At the PBEsol level, Hf3SiO8 [Pmm2] (on the lattice of Hf3TiO8) shows a mean NN distance of 1.909 angstrom and an average distance from the Si site to its 4 nearest neighbors of 1.813 angstrom.

According to PBE+D3(BJ), ZrHf₃S₃Se₅ [#156] (biaxially strained by +3.6% in the (0001) plane, cell otherwise fixed) has a mean NN distance of 2.636 angstrom, a minimum first-shell distance around Se of 2.702 angstrom and a distance from Se to its farthest first-shell neighbor of 2.704 angstrom.